Compound & Space group & Method & Enthalpy of formation [eV/atom] \\
\hline
tetragonal Cr-Rh-Pt compound CrRhPt$_2$ & P4/mmm & GGA-PBE & -0.2 \\